{"compound": "Ba₂AlNpS₆", "space_group": "Fm-3m", "method": "r2SCAN meta-GGA", "mean atomic volume [Å^3/atom]": 24}
{"compound": "AgGa₄S₇", "space_group": "Pmn2₁", "method": "HSE06 hybrid DFT", "calculated energy band gap [eV]": 0.5}